We ran HSE06 on rhombohedral CrTeBr (R3m) (remark: doubtful: it includes the strain energy of another functional's geometry) and found that its formation energy is -0.81 eV/atom.
We ran SevenNet-l3i5 (machine-learned potential) on Cu3Pt9Al4 (Amm2) and found that its formation energy is -0.67 eV/atom.
When Zr2PdAuGa2 (P3m1) (P3m1 order with 25% unlike pairs) is calculated with HSE06 (remark: doubtful: it includes the strain energy of another functional's geometry), the formation energy is -0.75 eV/atom.
We ran r2SCAN on tetragonal beryllium mercury tin arsenide BeHgSn2As4 (I-4) and found that its formation energy is -0.13 eV/atom.
We ran r²SCAN+rVV10 on tetragonal intermetallic Ru3RhNiAl5 (P4mm) and found that its formation energy is -0.82 eV/atom.
When tetragonal intermetallic MnIrPt6 (I4/mmm) is calculated with LDA (remark: doubtful: it includes the strain energy of another functional's geometry), the formation energy is -0.10 eV/atom.
We ran LDA on rhombohedral mercury bismuth phosphide HgBiP (R3m) and found that its formation energy is 0.20 eV/atom.
When TaW2Se4Te2 (P3m1) is calculated with HSE06 (remark: doubtful: it includes the strain energy of another functional's geometry), the formation energy is -0.49 eV/atom.
We ran PBEsol on orthorhombic iridium ruthenium oxide Ir3RuO8 (Immm) and found that its formation energy is -0.95 eV/atom.
When CePt (Cmcm) is calculated with PBEsol, the formation energy is -0.96 eV/atom. Experimentally, it has a formation enthalpy of -207.6 kJ/mol (298 K, high temperature calorimetry).
When Na4Ta3NbO12 (Im-3m) is calculated with PBEsol, the formation energy is -2.67 eV/atom.
We ran r2SCAN on LiCuS (Cmcm) and found that its formation energy is -0.82 eV/atom.
We ran r2SCAN on tetragonal intermetallic ErFeGa5 (P4/mmm) (remark: doubtful: it includes the strain energy of another functional's geometry) and found that its formation energy is -0.40 eV/atom.
We ran PET-OMAD-S (machine-learned potential) on orthorhombic intermetallic V3Pb (Cmcm) and found that its formation energy is 0.17 eV/atom.
We ran rSCAN on rhombohedral HfCrCN (R3m) (remark: not the ground state; doubtful: it includes the strain energy of another functional's geometry) and found that its formation energy is -0.99 eV/atom.
When tetragonal potassium lanthanum chloride KLaCl4 (P4/mmm) is calculated with PBEsol, the formation energy is -2.33 eV/atom.